Computed values

CCSD(T)//PBE0-D3(BJ) predicts that the gas-phase reaction InI3 + NH3 → InI2(NH2) + HI (remark: not checked against measurements) has a heat of reaction at 298 K (ΔH, negative if exothermic) of 122.5 kJ mol⁻¹.